DFT results

Task: estimate the optB88-vdW on rev-vdW-DF2 geometries result for an ordered monolayer of the carboxylic acid C12H24O2 (R-COOH → RCOO* + ½ H2, R = undecyl) on clean iridium (111) surface (4.49 × 10¹⁴ molecules/cm², 2 per cell) (remark: not checked against measurements; noisy by about 0.05 eV).
Answer: work function of the uncoated surface 5.77 eV

Q: What does r2SCAN+rVV10 on rev-vdW-DF2 geometries give for an ordered monolayer of the carboxylic acid C7HF5O2 (R-COOH → RCOO* + ½ H2, R = pentafluorophenyl) on clean aluminum (111) surface (3.63 × 10¹⁴ molecules/cm², 2 per cell) (remark: not checked against measurements)?
A: The work function of the uncoated surface is 4.16 eV.

Q: What does optB88-vdW on rev-vdW-DF2 geometries give for an ordered monolayer of the phosphonic acid C8H19O3P (R-PO(OH)2 → RPO3H* + ½ H2, R = octyl) on bare Cu(110) (3.19 molecules per nm², 2 per cell) (remark: not checked against measurements; noisy by about 0.05 eV)?
A: The work function of the uncoated surface is 4.76 eV.